Computed values

ZrNb3CN3 [P3m1], (11-20) facet, 7.6 Å film; r²SCAN+SOC; workfunction 3.92 eV
YZrZn2 [P4/mmm], (110) facet, 4.8 Å film; r2SCAN; workfunction 3.69 eV
RuNi4Al5 [C2/m], (100) facet, 5.9 Å film; HISS; workfunction 4.26 eV
ScIrAl2, (001) thin film, about 14 Å thick (on the ordered crystal's own axes), with Ga for the outermost Al; HSE06; workfunction 4.25 eV
Au3Ag2Sn3 [P63/mcm], (11-20) surface, 8.2 Å film; WC (remark: doubtful: the cells may differ in a second way, such as a distortion that only some of them made, so their differences needn't come from the stated change); workfunction 4.44 eV
Y2TeSe [P4mm], (110) facet, 11.6 Å film; WC; workfunction 2.99 eV
Hf2CrRh [P4/mmm], (110) surface, 6.8 Å film; PBEsol; workfunction 4.22 eV
NaIrS2 [P-3m1], (11-20) facet, 3.6 Å film; r2SCAN (remark: doubtful); workfunction 4.69 eV
LaNiCu2 [P-1], (001) facet, 12.0 Å film; PBEsol; workfunction 4.23 eV
BaGa4 [I4/mmm], (100) facet, 11.3 Å film; r²SCAN+SOC; workfunction 3.54 eV
Zr2Co2Sn [Cmmm], (100) surface, 7.7 Å film; r2SCAN; workfunction 3.91 eV
MgSc5Se6 [C2/m], (010) surface, 17.2 Å film; r2SCAN; workfunction 3.02 eV
FePt5Zn4 [P4/mmm], (110) facet, 6.0 Å film; r2SCAN; workfunction 4.83 eV
Ba2LuWO6 [Fm-3m], (110) facet, 11.7 Å film; PBEsol; workfunction 3.41 eV
TiIr3 [P6_3/mmc], (10-10) facet, 9.5 Å film; HISS; workfunction 4.38 eV
Ba4Mg5La [P4/mmm], (110) surface, 11.8 Å film; HSE06; workfunction 2.52 eV
Mg2ZrRh [P4mm], (110) facet, 9.2 Å film; PBEsol; workfunction 3.90 eV
AgIn4 [I4/m], (110) facet, 14.6 Å film; r2SCAN (remark: doubtful: the cells may differ in a second way, such as a distortion that only some of them made, so their differences needn't come from the stated change); workfunction 4.08 eV
Y2PdGa [P4/mmm], (110) facet, 12.4 Å film; N12; workfunction 3.13 eV
CoAl3 [P6_3/mmc], (0001) facet, 7.5 Å film; HSE06; workfunction 3.45 eV
NbNi2Sn, (110) film, about 11 Å thick; PBEsol; workfunction 4.62 eV
SrAuP [Immm], (100) facet, 6.4 Å film; optB88-vdW; workfunction 3.27 eV
LaGa2Al4 [Cmmm], (100) facet, 6.3 Å film; r2SCAN; workfunction 3.98 eV
Nb3WMo6 [P2_1/m], (010) facet, 9.0 Å film; HSE03; workfunction 4.47 eV
Ca2Mg4Zn [R-3m], (0001) facet, 7.4 Å film; HSE06 (remark: doubtful); workfunction 3.65 eV
Nb2V2C3 [C2/m], (110) surface, 8.7 Å film; PBEsol; workfunction 3.24 eV
Ta3NbN4 [Imm2], (100) surface, 7.3 Å film; r2SCAN; workfunction 4.48 eV
In2Sn [C2/m], (110) facet, 8.4 Å film; MS-B86bl; workfunction 3.94 eV
Bi4Sb2S2Te7, Cd_Bi (site 2 of 4) in a sheet, 12.5% Cd; PBEsol (remark: doubtful); workfunction 5.39 eV
Sr2Rh3Sb4 [Fmmm], (001) facet, 19.9 Å film; PBEsol; workfunction 3.63 eV
VSn [I4/mmm], (001) surface, 22.3 Å film; BLYP; workfunction 3.90 eV
Ti3V2C5, (010) thin film, about 8 Å thick, with Cr for the outermost Ti; MVS (remark: doubtful); workfunction 4.49 eV